C at the O position adjacent to Ge at the Si position (C(O)–Ge(Si)) in α-quartz SiO2 (P3221) (-1 charge state, S = 1/2, symmetry close to C1) was studied in HSE06, where its total spin population on the C atoms equals 0.82 electrons, its total spin population on the Ge atoms equals 0.03 electrons, its total spin population on the O atoms equals 0.11 electrons and its total spin population on the Si atoms equals 0.04 electrons. A C self-interstitial adjacent to interstitial O (C(i)–O(i)) in 4H-SiC (4H polytype, charge state +1, S = 1/2, approximately Cs symmetry) was studied in DD-PBE0 on HSE06 geometries, where its total spin population on the C atoms equals 0.77 electrons, its total spin population on the O atoms equals 0.01 electrons and its total spin population on the Si atoms equals 0.23 electrons. Within PBEsol on HSE06 geometries, a C substitutional adjacent to interstitial C (C(Si)–C(i)) in diamond cubic Si (Fd-3m) (q = -1, S = 1/2, approximately C_2v symmetry) is found to have a total spin population on the C atoms of 0.48 electrons and a total spin population on the Si atoms of 0.52 electrons. C at the O position (C(O)) in baddeleyite-type HfO2 (defect charge +1, S = 1/2, O position (3 × Hf, d_avg = 2.08 Å), ~C1 point symmetry) was studied in DD-PBE0 on HSE06 geometries, where its total spin population on the C atoms equals 0.72 electrons, its total spin population on the Hf atoms equals 0.07 electrons and its total spin population on the O atoms equals 0.21 electrons.